Computed values

When 1L-SnO/1L-WTe2 is calculated with r2SCAN+rVV10 with HSE06 band edges (remark: this method failed a lab check: barrier for holes), the VBO (bottom layer relative to the top layer) is 1.40 eV.
We ran r2SCAN+rVV10 with HSE06 band edges on 1L-GeH/1L-arsenene (remark: this method failed a lab check: barrier for holes) and found that its VBO (bottom layer relative to the top layer) is -0.568 eV.
When 1L-YOBr/1L-MoSTe is calculated with r2SCAN+rVV10 with HSE06 band edges (remark: this method failed a lab check: barrier for holes), the VBO (bottom layer relative to the top layer) is 3.32 eV.
When 1L-WSeTe/1L-W0.25Mo0.75S2 is calculated with r2SCAN+rVV10 with HSE06 band edges (remark: this method failed a lab check: barrier for holes), the VBO (bottom layer relative to the top layer) is -1.43 eV.
We ran r2SCAN+rVV10 with HSE06 band edges on 1L-PbFI/1L-phosphorene (remark: this method failed a lab check: barrier for holes) and found that its VBO (bottom layer relative to the top layer) is 1.59 eV.
We ran r2SCAN+rVV10 with HSE06 band edges on Bi2Te3 on BiOBr (remark: this method failed a lab check: barrier for holes) and found that its VBO (bottom layer relative to the top layer) is -2.31 eV.
We ran r2SCAN+rVV10 with HSE06 band edges on WTeS on PtSeS (remark: this method failed a lab check: barrier for holes) and found that its VBO (bottom layer relative to the top layer) is -0.675 eV.
When 1L-WS2/1L-MoSSe is calculated with r2SCAN+rVV10 with HSE06 band edges (remark: this method failed a lab check: barrier for holes), the VBO (bottom layer relative to the top layer) is 0.244 eV.
When 1L-PtSSe/1L-ZrSe2 is calculated with r2SCAN+rVV10 with HSE06 band edges (remark: this method failed a lab check: barrier for holes), the VBO (bottom layer relative to the top layer) is 0.0721 eV.
When 1L-MoTe2/1L-WSeS is calculated with r2SCAN+rVV10 with HSE06 band edges (remark: this method failed a lab check: barrier for holes), the VBO (bottom layer relative to the top layer) is -0.780 eV.
We ran r2SCAN+rVV10 with HSE06 band edges on WSTe on Mo0.75W0.25Te2 (remark: this method failed a lab check: barrier for holes) and found that its VBO (bottom layer relative to the top layer) is -0.339 eV.
When 1L-HfSeS/1L-PtS2 is calculated with r2SCAN+rVV10 with HSE06 band edges (remark: this method failed a lab check: barrier for holes), the VBO (bottom layer relative to the top layer) is -0.756 eV.
When 1L-antimonene/1L-PtS2 is calculated with r2SCAN+rVV10 with HSE06 band edges (remark: this method failed a lab check: barrier for holes), the VBO (bottom layer relative to the top layer) is -1.84 eV.
When 1L-MoSTe/1L-GaSe is calculated with r2SCAN+rVV10 with HSE06 band edges (remark: this method failed a lab check: barrier for holes), the VBO (bottom layer relative to the top layer) is -1.54 eV.
We ran r2SCAN+rVV10 with HSE06 band edges on 1L-WTeSe/1L-W0.5Mo0.5S2 (remark: this method failed a lab check: barrier for holes) and found that its VBO (bottom layer relative to the top layer) is -0.665 eV.
When antimonene on MoTeSe is calculated with r2SCAN+rVV10 with HSE06 band edges (remark: this method failed a lab check: barrier for holes), the VBO (bottom layer relative to the top layer) is -0.786 eV.
We ran r2SCAN+rVV10 with HSE06 band edges on 1L-Mg(OH)2/1L-GaSe (remark: this method failed a lab check: barrier for holes) and found that its VBO (bottom layer relative to the top layer) is -0.659 eV.
When PtSe2 on PtS2 is calculated with r2SCAN+rVV10 with HSE06 band edges (remark: this method failed a lab check: barrier for holes), the VBO (bottom layer relative to the top layer) is -0.990 eV.
We ran r2SCAN+rVV10 with HSE06 band edges on 1L-SnS/1L-Sb2Te3 (remark: this method failed a lab check: barrier for holes) and found that its VBO (bottom layer relative to the top layer) is 0.00260 eV.
When SnSe2 on MoO3 is calculated with r2SCAN+rVV10 with HSE06 band edges (remark: unreliable, as it has next to no gap; this method failed a lab check: barrier for holes), the VBO (bottom layer relative to the top layer) is -2.42 eV.
We ran r2SCAN+rVV10 with HSE06 band edges on 1L-CaFI/1L-SnSe2 (remark: this method failed a lab check: barrier for holes) and found that its VBO (bottom layer relative to the top layer) is 0.545 eV.
We ran r2SCAN+rVV10 with HSE06 band edges on Mo0.75W0.25Te2 on PtSSe (remark: this method failed a lab check: barrier for holes) and found that its VBO (bottom layer relative to the top layer) is -0.986 eV.
When 1L-SnS2/1L-MoSi2N4 is calculated with r2SCAN+rVV10 with HSE06 band edges (remark: this method failed a lab check: barrier for holes), the VBO (bottom layer relative to the top layer) is 1.40 eV.
We ran r2SCAN+rVV10 with HSE06 band edges on 1L-HfSeS/1L-In2Se3-oct (remark: this method failed a lab check: barrier for holes) and found that its VBO (bottom layer relative to the top layer) is -0.750 eV.